{"formula": "AsP3", "sg": "#8", "xc": "rSCAN", "remark": "doubtful: it includes the strain energy of another functional's geometry", "energy of mixing from P and As in the Cmce structure [meV/atom]": 28.73}